GGA-PBE predicts that Ti$_{2}$PdPtGeSi (Pmm2, No. 25) (SL with (m, n) = (1, 1)) has a ρ of 7.926 g/cm^3, a ⟨d$_{NN}$⟩ of 2.557 Å, a lattice constant a of 4.189 Å, a lattice constant b of 4.197 Å, a c of 5.935 Å and an average distance d$_{avg}$ from Pt to the 8 nearest atoms of 2.573 Å.

GGA-PBEsol gives Sr$_{2}$MgZnF$_{8}$ (P4/mmm, No. 123) (SL with (m, n) = (2, 2)) a ρ of 4.445 g/cm^3, a ⟨d$_{NN}$⟩ of 2.273 Å, a lattice constant a of 3.761 Å, a c of 22.02 Å, an average distance d$_{avg}$ from Mg to the 8 nearest atoms of 2.243 Å and an average distance d$_{avg}$ from Zn to the 8 nearest atoms of 2.244 Å.

GGA-PBEsol predicts that AlGaP$_{2}$ (P$\bar{4}$m2, No. 115) (SL with (m, n) = (2, 2)) has a ρ of 3.247 g/cm^3, a ⟨d$_{NN}$⟩ of 2.361 Å, a lattice constant a of 3.860 Å, a c of 10.89 Å, an average distance d$_{avg}$ from Al to the 4 nearest atoms of 2.365 Å and an average distance d$_{avg}$ from Ga to the 4 nearest atoms of 2.359 Å.

GGA-PBEsol predicts that HfZnCd (Imma, No. 74) (SL with (m, n) = (1, 1)) has a ρ of 10.95 g/cm^3, a ⟨d$_{NN}$⟩ of 2.800 Å, a lattice constant a of 5.290 Å, a lattice constant b of 5.442 Å, a c of 7.505 Å and an average distance d$_{avg}$ from Zn to the 6 nearest atoms of 2.661 Å.

PBE+D3(BJ) gives ZrTiSe$_{4}$ (P$\bar{3}$m1, No. 164) (SL with (m, n) = (1, 1)) a ρ of 5.638 g/cm^3, a ⟨d$_{NN}$⟩ of 2.617 Å, a lattice constant a of 3.615 Å, a c of 11.84 Å, an average distance d$_{avg}$ from Zr to the 6 nearest atoms of 2.665 Å and an average distance d$_{avg}$ from Ti to the 6 nearest atoms of 2.570 Å.

r²SCAN gives HfSnGeSiO$_{8}$ (Cmmm, No. 65) (SL with (m, n) = (2, 2)) a ρ of 7.005 g/cm^3, a ⟨d$_{NN}$⟩ of 1.863 Å, a lattice constant a of 6.377 Å, a lattice constant b of 6.515 Å, a c of 12.00 Å and an average distance d$_{avg}$ from Sn to the 6 nearest atoms of 2.048 Å.

GGA-PBEsol predicts that SrCaFe2O4 (P4/mmm) (2 + 2 superlattice) has a ρ of 5.209 g/cm^3, a ⟨d$_{NN}$⟩ of 2.058 Å, a lattice constant a of 3.809 Å, a c of 13.33 Å, an average distance d$_{avg}$ from Sr to the 8 nearest atoms of 2.602 Å and an average distance d$_{avg}$ from Ca to the 8 nearest atoms of 2.462 Å.

GGA-PBEsol predicts that Al2Ga2P2AsSb (Cm) (4 + 4 superlattice) has a ρ of 4.098 g/cm^3, a ⟨d$_{NN}$⟩ of 2.410 Å, a lattice constant a of 13.33 Å, a lattice constant b of 4.014 Å, a c of 13.90 Å and a cell angle beta (conventional cell) of 100.0 degrees.